We ran DFT-r2SCAN on a nearest-neighbor B_Si–Hf_Si pair in β-Si3N4 (P63/m) (charge -1, C1 but nearly Cs symmetry) and found that its length of the shortest B–N bond at the defect center is 1.515 Å and its net μ_spin is 0 μ_B. We ran PBEsol at r²SCAN's lattice on a nearest-neighbor B_Ga–Zn_Ga pair in wurtzite GaN (P63mc) (charge -1, C1 symmetry) and found that its length of the shortest B–N bond at the defect center is 1.605 Å.